{"compound": "tetragonal (P42/nmc) phase of ZrO2 doped with Ga on 12.5% of cation sites, with 3.12% of the O sites vacant for charge compensation", "system": "in-plane cell vectors of the polar phase's (001) plane scaled by -2% biaxial strain, own orientation of lowest energy, one special quasi-random Zr28Ga4O62 cell", "method": "DFT (PBEsol)", "remark": "the same calculation in r2SCAN+rVV10 missed its lab check; the tetragonal cell is distorted, and is tetragonal only on average", "energy relative to the monoclinic film [meV per formula unit]": 0.9}